Computed values

formula; symmetry; theory; θ_D^el [K]; experiment
Zn5MgS4Te2; Cm; PBEsol; 283.3; -
In2Sc3N5; I4/mmm; PBEsol; 660.6; -
RhIrMo2; P4/mmm; HSE06; 502.6; -
Al3P2As; C222; GFN1-xTB (tight binding); 422.3; -
Zn2BeCdS4; P3m1; PBEsol; 338.1; -
SnHgNa2S4; I-4; PBEsol; 160.0; -
Ba2SrMgS4; Cmmm; PBEsol; 282.5; -
TaB2; R-3m; PBEsol; 617.7; TaB2 (P6/mmm): Debye temperature 452 K (calorimetric, low temperature, acoustic modes only convention, low-temperature heat capacity)
Zn4SSe2Te; Amm2; PET-OMat-S+D3(BJ) (machine-learned potential); 259.8; -
NbTaV; I4mm; PBEsol; 253.9; -
IrTi3; Cmcm; PBEsol; 390.4; IrTi3 (A15, Pm-3n): Debye temperature 238 K
Ti3Zr3C4; C2; PBEsol; 529.0; -
AlIn3Sb3As; Pmm2; PET-OMat-S (machine-learned potential); 216.1; -
ZnLi2GeTe4; I-4; PBEsol; 169.2; -
InB3P2Sb2; P-4m2; HSE06; 483.9; -
IrTi2; I4/mmm; rev-vdW-DF2; 414.0; -
In2AgAsS2; I-4m2; SOGGA11; 212.4; -
Ga2TaNbO8; P2; HSEsol+SOC; 553.4; -
Zr2As2O; C2/m; PBEsol; 359.0; -
ZnMgSr2; P4/mmm; HISS; 208.8; -
CoCu2Al3; C2/m; MACE-MPA-0 (machine-learned potential); 430.7; -
MgSr5N2Sb2; I4/mmm; PBEsol; 334.6; -
NiNb2O6; C2/m; PBEsol; 425.6; -
Ti5Ta; P-1; PBEsol; 308.3; -
PtRuW2; P4/mmm; PBEsol; 423.4; -
Ti5Pt3; Cmmm; HSE06; 276.2; -
Zn2PdLaCa; Imm2; HSEsol; 221.4; -
ZnK2SiTe4; I-42m; PBEsol; 171.1; -
ZnCdBe2Te4; P3m1; PBEsol; 233.5; -
GeSi4C5; I-4m2; PBEsol; 1019; -
VMnAl; I4mm; PBEsol; 584.2; -
BiCa3BrCl2; P4/mmm; PBEsol; 249.1; -